Calculated properties

| Compound | Space group | Case | measured | Theory | Remark | Result |
|---|---|---|---|---|---|---|
| SrTiO3 | R3m | +2.25% biaxial strain in the (11-20) plane, other dimensions held | unstrained SrTiO3 (cubic perovskite): smallest direct gap 3.75 eV (Γ-Γ) | r2SCANh | doubtful: the cells may differ in a second way, such as a distortion that only some of them made, so their differences needn't come from the stated change | theoretical smallest direct gap 4.151 eV |
| Cs2HgTe2 | Pbam, #55 | on the lattice of Cs2HgSe2 | - | PBE | doubtful | electron effective mass 0.44 electron masses |